## initially adsorbate-free Cu(111) slab with S added at an areal density of 18.2 nm⁻², recoil ejection of S from the surface, outermost S atom with 3 S-Cu bonds to the surface, recoil along the outward surface normal, 0.66 nm² cell, 0 K
r²SCAN+rVV10 on r²SCAN geometries results
remark: the same calculation in r2SCAN missed its lab check on differences between elements' cohesive energies
energy required to fully detach neutral S without re-optimisation of any atomic positions: 4.86 eV

## polar orthorhombic (Pca21) Hf0.5Zr0.5O2 with Ga on 12.5% of the cation sites and compensating vacancies on 3.12% of the O sites, clamped to the polar phase's (111) plane at 0% biaxial strain, in its own lowest orientation, one quasi-random Hf14Zr14Ga4O62 cell
r2SCAN results
remark: not checked against measurements
energy difference from the polar Pca2_1 film, E − E_film(Pca2_1): -2.3 meV per formula unit

## Si(111) with a single hydrogen atom chemisorbed on each first-layer silicon atom, etch step (*Si)GeF3 → *SiF + GeF2(g) (GeF2 leaving), 1.15 nm² surface cell
transition-state theory on HSE06-D3(BJ)//r²SCAN+rVV10 with a CCSD(T) cluster correction results
remark: r2SCAN+rVV10 missed its lab check on barriers
log10(k/s⁻¹) for barrier crossing at 25 °C: -9.4
log10(k/s⁻¹) for barrier crossing at 250 °C: 0.3
log10(k/s⁻¹) for barrier crossing at 600 °C: 5.4

## monoclinic zirconium(IV) oxide (P21/c), N–Ca complex (N_O–Ca_Zr), charge state +3, 3-fold coordinated O site, C1 symmetry
HSE06 at r²SCAN's lattice results
remark: the structure may be metastable in r2SCAN
average N–O bond length over 2 bonds to the defect N: 1.245 Å

## a-InGaZnO (In:Ga:Zn = 1:3:2), Ga atom (bonded to 5 O; to 4 O without the defect; 3.80 Å from the defect) at an O vacancy with one H 3.6 Å away (charge -1; as H on metal; the missing O was bonded to 1 Ga and 3 Zn; the metals nearest to the vacant site are Zn at 1.2 Å, Ga at 1.6 Å, Zn at 2.4 Å, Ga at 3.0 Å and Ga at 3.5 Å)
r2SCAN results
remark: not checked against measurements; a learned potential made the glass; metals trap two of the electrons, and in HSE06 such forms are almost never as stable as charge +1; without the cell's charged background, about 0.2 eV higher per unit of positive charge; with the core hole its sign may differ
ΔEB(Ga 1s, initial state) with respect to the pristine-film Ga average: -0.06 eV
initial-state chemical shift of the Ga 1s XPS binding energy from the same atom's defect-free value: -0.04 eV

## Ni(CH2CHCH2)2* → Ni(CH2CHCH2)(CH2CCH2)* + H* on the Ni-terminated δ-Ni2Si(100) surface (b < a < c setting) with 4.8 I/nm² preadsorbed, surface cell area 1.05 nm²
r²SCAN+rVV10//rev-vdW-DF2 results
remark: the same calculation in rev-vdW-DF2 missed its lab check on clean surfaces' barriers; the barrier may be too high, as the path starts above the reactants' lowest state; the layer rearranges into a higher form than its reference, and a lower one may exist; it binds differently on the clean surface
change in apparent activation energy relative to the clean surface, both measured from the gas phase: 2.66 eV

## amorphous ternary oxide containing indium and gallium in a mole ratio of 1 to 1, Ga atom (bonded to 5 O at 1.87 to 2.05 Å), sample 6, generated by quenching, no defect introduced
r2SCAN results
remark: such values missed their lab check; a learned potential made the glass
nuclear quadrupole coupling constant C_Q of ⁷¹Ga: 17.4 MHz
quadrupole asymmetry parameter η: 0.58

## S_O near the interface of monolayer WS2 capped with amorphous HfO2, at a depth of 6.0 Å in amorphous HfO2 from interface 1, 3-fold coordinated by Hf
HSE06+D3(BJ) results
remark: one site in one model; this method missed its lab check
effective correlation energy U_eff at charge state +1: -1.22 eV